Computed values

At the HSE level, BaCu2Si in R3m shows a heat of formation of -0.23 eV per atom.
At the SevenNet-l3i5 (machine-learned potential) level, Co3Ni8 in C2/m shows a heat of formation of -0.01 eV per atom.